Calculated properties

NaLi2AcP2 (P-3m1), +1.6% uniaxial strain along [0001] | HSE12 | calculated Eg: 1.7 eV
stibnite Sb2S3 | r2SCAN+D3(BJ) | CBM effective mass: 0.41 m0